Simulation summary

| formula | case | method | remark | φ (uncoated substrate) [eV] |
|---|---|---|---|---|
| bare (111)-oriented aluminum surface | ordered monolayer of the thiol C6HF5S (R-SH → RS* + ½ H2, R = pentafluorophenyl), 3.63 molecules per nm², 2 per cell | optB88-vdW on rev-vdW-DF2 geometries | not checked against measurements; noisy by about 0.05 eV | 4.24 |